Calculated properties

Si-V, initially P6/mmm by GGA-PBEsol -> reflectivity at 589 nm 71.09 %, RI at 589 nm 5.186, k at 589 nm 5.787, RI at 193 nm 0.400, k at 193 nm 2.815; vs observed: Si (Fd-3m): refractive index = 3.45 (300 K)